{"compound": "AuNSc₂", "space_group": "Cmcm", "method": "r2SCAN", "interband ε_2 at 0.5 eV": 42, "interband ε_2 at 0.75 eV": 24, "interband ε_2 at 1 eV": 20, "interband ε_2 at 1.25 eV": 13, "interband ε_2 at 1.5 eV": 11, "interband ε_2 at 2 eV": 9.2}
{"compound": "Al₃C₃Ti₂V₄", "space_group": "C2/c", "method": "r2SCAN", "interband ε_2 at 3 eV": 15, "interband ε_2 at 5 eV": 14}
{"compound": "MoNb₂TaTi", "space_group": "P2₁/m", "method": "r2SCAN", "interband ε_2 at 0.5 eV": 156, "interband ε_2 at 0.75 eV": 80, "interband ε_2 at 1 eV": 52, "interband ε_2 at 1.25 eV": 31, "interband ε_2 at 1.5 eV": 21, "interband ε_2 at 2 eV": 20}
{"compound": "Hf₃Nb₃Sn₂", "space_group": "R32", "method": "r2SCAN", "interband ε_2 at 3 eV": 15, "interband ε_2 at 5 eV": 10}
{"compound": "CuZnSeS", "space_group": "R3m", "method": "r2SCAN", "interband ε_2 at 0.5 eV": 36, "interband ε_2 at 0.75 eV": 17, "interband ε_2 at 1 eV": 4.8, "interband ε_2 at 1.25 eV": 2.0, "interband ε_2 at 1.5 eV": 1.0, "interband ε_2 at 2 eV": 0.66}
{"compound": "Ca₂Cu₂Si₂Sr", "space_group": "R3̄m", "method": "r2SCAN", "interband ε_2 at 0.5 eV": 17, "interband ε_2 at 0.75 eV": 8.5, "interband ε_2 at 1 eV": 9.7, "interband ε_2 at 1.25 eV": 8.9, "interband ε_2 at 1.5 eV": 6.2, "interband ε_2 at 2 eV": 24}
{"compound": "NiPd₂Sn₄", "space_group": "R3̄m", "method": "r2SCAN", "interband ε_2 at 3 eV": 13, "interband ε_2 at 5 eV": 7.8}
{"compound": "ScPd2Cu", "space_group": "P4/mmm", "method": "r2SCAN", "interband ε_2 at 3 eV": 16, "interband ε_2 at 5 eV": 7.8}
{"compound": "Ca3MgPd4", "space_group": "P4/mmm", "method": "r2SCAN", "interband ε_2 at 0.5 eV": 44, "interband ε_2 at 0.75 eV": 52, "interband ε_2 at 1 eV": 39, "interband ε_2 at 1.25 eV": 16, "interband ε_2 at 1.5 eV": 9.6, "interband ε_2 at 2 eV": 7.3}
{"compound": "Pd8GeBi2", "space_group": "C2/m", "method": "r2SCAN", "interband ε_2 at 3 eV": 11, "interband ε_2 at 5 eV": 6.9}
{"compound": "Ca2Au3In4Ge2", "space_group": "Cmmm", "method": "r2SCAN", "interband ε_2 at 3 eV": 13, "interband ε_2 at 5 eV": 4.5}
{"compound": "Hf2TaBi", "space_group": "P4/mmm", "method": "r2SCAN", "interband ε_2 at 0.5 eV": 18, "interband ε_2 at 0.75 eV": 25, "interband ε_2 at 1 eV": 29, "interband ε_2 at 1.25 eV": 31, "interband ε_2 at 1.5 eV": 29, "interband ε_2 at 2 eV": 21}
{"compound": "AlAu₆Pd", "space_group": "Amm2", "method": "r2SCAN", "interband ε_2 at 0.5 eV": 155, "interband ε_2 at 0.75 eV": 58, "interband ε_2 at 1 eV": 35, "interband ε_2 at 1.25 eV": 22, "interband ε_2 at 1.5 eV": 15, "interband ε_2 at 2 eV": 9.4}
{"compound": "Al₂HfLaPd₄", "space_group": "P6̄m2", "method": "r2SCAN", "interband ε_2 at 0.5 eV": 77, "interband ε_2 at 0.75 eV": 34, "interband ε_2 at 1 eV": 24, "interband ε_2 at 1.25 eV": 17, "interband ε_2 at 1.5 eV": 13, "interband ε_2 at 2 eV": 9.2}
{"compound": "As₂C₂TiV₃", "space_group": "P3m1", "method": "r2SCAN", "interband ε_2 at 3 eV": 11, "interband ε_2 at 5 eV": 14}
{"compound": "MgNiSi₂", "space_group": "P2₁/m", "method": "r2SCAN", "interband ε_2 at 0.5 eV": 25, "interband ε_2 at 0.75 eV": 16, "interband ε_2 at 1 eV": 16, "interband ε_2 at 1.25 eV": 11, "interband ε_2 at 1.5 eV": 11, "interband ε_2 at 2 eV": 14}
{"compound": "Ge₄La₂Rh₃Sn", "space_group": "P4̄m2", "method": "r2SCAN", "interband ε_2 at 0.5 eV": 54, "interband ε_2 at 0.75 eV": 37, "interband ε_2 at 1 eV": 26, "interband ε_2 at 1.25 eV": 23, "interband ε_2 at 1.5 eV": 20, "interband ε_2 at 2 eV": 17}
{"compound": "BaPdPtSr", "space_group": "Amm2", "method": "r2SCAN", "interband ε_2 at 0.5 eV": 41, "interband ε_2 at 0.75 eV": 27, "interband ε_2 at 1 eV": 22, "interband ε_2 at 1.25 eV": 19, "interband ε_2 at 1.5 eV": 17, "interband ε_2 at 2 eV": 11}
{"compound": "CoIn₄Sc₅", "space_group": "P4/mmm", "method": "r2SCAN", "interband ε_2 at 3 eV": 15, "interband ε_2 at 5 eV": 9.9}
{"compound": "Mo₂Pd₃", "space_group": "I4/mmm", "method": "r2SCAN", "interband ε_2 at 0.5 eV": 137, "interband ε_2 at 0.75 eV": 85, "interband ε_2 at 1 eV": 59, "interband ε_2 at 1.25 eV": 48, "interband ε_2 at 1.5 eV": 42, "interband ε_2 at 2 eV": 26}
{"compound": "Gd₇Pd₃", "space_group": "P6₃mc", "method": "r2SCAN", "interband ε_2 at 3 eV": 8.7, "interband ε_2 at 5 eV": 6.7}
{"compound": "Ca₂Cu₃Ge₄Ni", "space_group": "P4̄m2", "method": "r2SCAN", "interband ε_2 at 0.5 eV": 62, "interband ε_2 at 0.75 eV": 38, "interband ε_2 at 1 eV": 22, "interband ε_2 at 1.25 eV": 30, "interband ε_2 at 1.5 eV": 18, "interband ε_2 at 2 eV": 8.4}
{"compound": "Pd₂PtSn₄", "space_group": "C2/m", "method": "r2SCAN", "interband ε_2 at 0.5 eV": 65, "interband ε_2 at 0.75 eV": 58, "interband ε_2 at 1 eV": 43, "interband ε_2 at 1.25 eV": 32, "interband ε_2 at 1.5 eV": 26, "interband ε_2 at 2 eV": 20}
{"compound": "In₃La₂Pd₄", "space_group": "Cmce", "method": "r2SCAN", "interband ε_2 at 0.5 eV": 79, "interband ε_2 at 0.75 eV": 53, "interband ε_2 at 1 eV": 34, "interband ε_2 at 1.25 eV": 26, "interband ε_2 at 1.5 eV": 22, "interband ε_2 at 2 eV": 15}